{"formula": "Co3MoN4", "sg": "I-42m", "xc": "r²SCAN", "shear modulus [GPa]": 51, "Young's modulus [GPa]": 135}
{"formula": "L10 CoPt", "sg": "P4/mmm, #123", "xc": "r²SCAN", "shear modulus [GPa]": 98, "Young's modulus [GPa]": 258, "lab value": "CoPt (phase not stated): Young's modulus = 196.13 GPa (tempered after quenching, partly ordered)"}
{"formula": "NaSrAuHgAs2", "sg": "Pmma, #51", "xc": "PBEsol", "shear modulus [GPa]": 22, "Young's modulus [GPa]": 57}
{"formula": "Ni6FeO7", "sg": "R-3, #148", "xc": "r2SCAN+U", "shear modulus [GPa]": 98, "Young's modulus [GPa]": 254}
{"formula": "Ba6Ni3ScHfOsO18", "sg": "R3m, #160", "xc": "r²SCAN", "shear modulus [GPa]": 76, "Young's modulus [GPa]": 194}
{"formula": "zinc-blende gallium bismuthide", "sg": "F-43m, #216", "xc": "r2SCAN+rVV10", "shear modulus [GPa]": 24, "Young's modulus [GPa]": 62}
{"formula": "Mn2Ni2SiSb", "sg": "I-42d, #122", "xc": "r²SCAN", "shear modulus [GPa]": 56, "Young's modulus [GPa]": 144}
{"formula": "SrMo6Se6", "sg": "P-1, #2", "xc": "r2SCAN+rVV10", "shear modulus [GPa]": 29, "Young's modulus [GPa]": 72}
{"formula": "BaSnGe", "sg": "P-3m1, #164", "xc": "r²SCAN", "shear modulus [GPa]": 27, "Young's modulus [GPa]": 66}
{"formula": "Fe2WO6", "sg": "R3m, #160", "xc": "r2SCAN+U", "shear modulus [GPa]": 36, "Young's modulus [GPa]": 96}
{"formula": "AgBiTeSe", "sg": "R3m", "xc": "r2SCAN+rVV10", "shear modulus [GPa]": 22, "Young's modulus [GPa]": 58}
{"formula": "Li3MnO4 (lithium manganate(V))", "sg": "Pmn21, #31", "xc": "r2SCAN+U", "shear modulus [GPa]": 35, "Young's modulus [GPa]": 90}